Calculated properties

HSE06 predicts that interstitial H (charge 0; as H on metal; nearest metals Zn at 1.7 Å, In at 2.2 Å, Zn at 2.5 Å, Ga at 2.8 Å and In at 3.1 Å) in underdense amorphous InGaZnO4 of density 5.24 g/cm³ (remark: not checked against measurements; a learned potential made the glass; the structure isn't a minimum in HSE06) has an E(q) − ½[E(q−1) + E(q+1)], positive when this form is never stable, hydride only at -1 of 2.45 eV.

HSE06 predicts that interstitial H (charge 0; as H on metal; nearest metals Zn at 1.8 Å, Zn at 1.8 Å, In at 3.0 Å, In at 3.1 Å and Zn at 3.2 Å) in a-In-Zn-O (cation ratio In:Zn = 1:2) (remark: not checked against measurements; a learned potential made the glass; the structure isn't a minimum in HSE06) has an E(q) − ½[E(q−1) + E(q+1)], positive when this form is never stable, hydride only at -1 of 2.28 eV.

HSE06 gives interstitial H (charge 0; as H on metal; nearest metals Zn at 1.7 Å, Zn at 2.0 Å, Ga at 3.0 Å, Ga at 3.1 Å and Ga at 3.1 Å) in a-Ga-Zn-O (cation ratio Ga:Zn = 1:1) (remark: not checked against measurements; a learned potential made the glass) an E(q) − ½[E(q−1) + E(q+1)], positive when this form is never stable, hydride only at -1 of 2.01 eV.

HSE06 gives an O vacancy holding one H (charge 0; as H on metal; the missing O was bonded to 2 In and 1 Ga; nearest metals Ga at 2.1 Å, In at 2.4 Å, In at 2.8 Å, In at 3.2 Å and In at 3.5 Å) in amorphous multicomponent oxide with In, Ga and Zn cations in a mole ratio of 10:1:1 (remark: not checked against measurements; a learned potential made the glass; it may ionize in a larger cell) a ΔE vs. the mean of the q+1 and q−1 charge states (state q never stable if ΔE > 0) of 1.63 eV.

HSE06 predicts that interstitial H (charge 0; as H on metal; nearest metals Zn at 1.7 Å, Ga at 2.3 Å, Ga at 2.6 Å, Ga at 2.9 Å and Ga at 3.0 Å) in amorphous multicomponent oxide with In, Ga and Zn cations in a mole ratio of 1:2:1 (remark: not checked against measurements; a learned potential made the glass) has an E(q) − ½[E(q−1) + E(q+1)], positive when this form is never stable, hydride only at -1 of 2.12 eV.

HSE06 gives an O vacancy with one H 3.0 Å away (charge 0; as H on metal; the missing O was bonded to 2 Ga and 2 Zn; the metals nearest to the vacant site are Ga at 1.9 Å, Zn at 2.1 Å, Ga at 2.1 Å, Zn at 3.2 Å and Ga at 3.2 Å) in amorphous Ga-Zn oxide (Ga:Zn = 2:1) (remark: not checked against measurements; a learned potential made the glass) a ΔE vs. the mean of the q+1 and q−1 charge states (state q never stable if ΔE > 0) of 1.34 eV.

HSE06 predicts that interstitial H (charge 0; as H on metal; nearest metals Zn at 1.7 Å, Zn at 1.9 Å, In at 2.7 Å, Ga at 3.1 Å and In at 3.3 Å) in amorphous In-Ga-Zn oxide (In:Ga:Zn = 3:1:2) (remark: not checked against measurements; a learned potential made the glass; the structure isn't a minimum in HSE06) has an E(q) − ½[E(q−1) + E(q+1)], positive when this form is never stable, hydride only at -1 of 1.88 eV.